Calculated properties

Q: What does r2SCAN+rVV10 give for a free-standing (101) film of 8 cation layers cut from polar orthorhombic (Pca21) HfO2 (polar axis c, with 3 × (O replaced by 2 F) on each face per 36 Å² cell) (remark: not checked against measurements; it may have no barrier to the lower form; only metastable)?
A: The mean bond length in cation layer 7 (counted from the polarization's positive face) is 2.125 Å and the mean bond length in cation layer 8 (counted from the polarization's positive face) is 2.056 Å.

Q: What does r2SCAN+rVV10 give for a free-standing (011) film of 10 cation layers cut from polar orthorhombic (Pca21) Hf0.5Zr0.5O2 (polar axis c, Hf and Zr in alternate planes, bare) (remark: not checked against measurements; it may have no barrier to the lower form; only metastable)?
A: The mean bond length in cation layer 7 (counted from the polarization's positive face) is 2.125 Å, the mean bond length in cation layer 8 (counted from the polarization's positive face) is 2.126 Å, the mean bond length in cation layer 9 (counted from the polarization's positive face) is 2.132 Å and the mean bond length in cation layer 10 (counted from the polarization's positive face) is 2.082 Å.

Task: estimate the r2SCAN+rVV10 result for a free-standing (011) film of 8 cation layers cut from polar orthorhombic (Pca21) ZrO2 (polar axis c, with 1 × (O replaced by N on the positive face and H⁺ added on the negative face) per 38 Å² cell) (remark: not checked against measurements).
Answer: mean bond length in cation layer 7 (counted from the polarization's positive face) 2.154 Å and mean bond length in cation layer 8 (counted from the polarization's positive face) 2.095 Å